Calculated properties

Compound & Symmetry & Functional & Bulk modulus B0 [GPa] & lab value \\
\hline
cubic NaNbO3 (sodium metaniobate) & Pm-3m, No. 221 & PBEsol & 194 & NaNbO3 (Pbcm): bulk modulus 157.5 GPa (298 K) \\